DFT results

DFT-HSE06 run on GaSiP [R3m] finished: theoretical direct gap E_g,dir = 2.072 eV, harmonic average of the effective mass of holes over crystal directions = 0.273 m_0
DFT-HSE06 run on Cu8SiGe3S12 [P1] finished: theoretical direct gap E_g,dir = 1.899 eV